the reaction Ir(MeCp)(cod)(g) + 9/2 CH3CH(CH3)OH(g) → Ir(s) + 9/2 CH3C(CH3)O(g) + 7 C2H4(g), cod: 1,5-cyclooctadiene by rev-vdW-DF2 (remark: this method missed its lab check, putting depositions too far uphill) → electronic reaction energy 5.00 eV, reaction free energy with each gas at 1 bar (200 °C) -1.13 eV, reaction free energy with each gas at 1 bar (300 °C) -2.25 eV, reaction free energy with each gas at 1 bar (400 °C) -3.37 eV
the reaction Ru(cymene)(tmm)(g) + 14 O2(g) → Ru(s) + 14 CO2(g) + 10 H2(g), cymene: p-cymene, tmm: trimethylenemethane by rev-vdW-DF2 (remark: this method missed its lab check, putting depositions too far uphill) → electronic reaction energy -54.52 eV, reaction free energy with each gas at 1 bar (200 °C) -60.82 eV, reaction free energy with each gas at 1 bar (300 °C) -61.83 eV, reaction free energy with each gas at 1 bar (400 °C) -62.87 eV
reaction of MoBr4(g) with 4/3 (CH3)2NNH2(g) to form Mo(s), 4/3 CH3NCH2(g), 2/3 N2(g) and 4 HBr(g) by optB88-vdW//rev-vdW-DF2 (remark: this method missed its lab check, putting depositions too far uphill) → electronic reaction energy 1.76 eV, reaction free energy with each gas at 1 bar (200 °C) -1.20 eV, reaction free energy with each gas at 1 bar (300 °C) -1.70 eV, reaction free energy with each gas at 1 bar (400 °C) -2.20 eV
the reaction 1/2 [RhCl(PF3)2]2(g) + 1/6 SiH4(g) → Rh(s) + 2 PF3(g) + 1/6 SiCl2(g) + 2/3 HCl(g) by RPBE//rev-vdW-DF2 (remark: this method missed its lab check, putting depositions too far uphill) → electronic reaction energy 0.89 eV, reaction free energy with each gas at 1 bar (200 °C) -0.90 eV, reaction free energy with each gas at 1 bar (300 °C) -1.24 eV, reaction free energy with each gas at 1 bar (400 °C) -1.57 eV